First-principles data

| Formula | Case | Theory | Remark | Initial-state contribution to the O 1s binding energy shift from the average over O atoms in the defect-free film [eV] | Initial-state O 1s core-level binding energy shift relative to the same atom in the defect-free structure [eV] |
|---|---|---|---|---|---|
| a-InGaZnO₄ | O atom (of a hydroxyl; neighbours Zn at 1.96 Å (which has 4 O), Zn at 2.14 Å (5 O), Ga at 2.30 Å (6 O); H at 0.983 Å; 0.98 Å from the defect) at interstitial H (charge +1; as a hydroxyl; nearest metals Ga at 2.5 Å, Zn at 2.5 Å, Zn at 2.7 Å, Ga at 2.8 Å and Ga at 3.0 Å) | r2SCAN meta-GGA | not checked against measurements; a learned potential made the glass; includes a lasting rearrangement of the glass; without the cell's charged background, about 0.2 eV higher per unit of positive charge; with the core hole its sign may differ | 0.17 | 0.91 |